compound, system, method, remark, vertical emission energy if radiative (electron capture at charge +1) [eV], vertical photoionization energy (electron release from charge 0) [eV], vertical emission energy if radiative (hole capture at charge 0) [eV], vertical photoionization energy (hole release from charge +1) [eV]
4H-silicon carbide, "Cl–C defect pair (Cl_{C}–C_{i}), at a hexagonal (h) C lattice site, total spin moment 0 μB in the +1 charge state and 1 μB in the 0 charge state, a metastable rather than ground state in the +1 charge state", HSE06 hybrid DFT, it has rearranged away from the named sites; such energies were too low in their lab check, 0.33, 1.29, 1.85, 2.81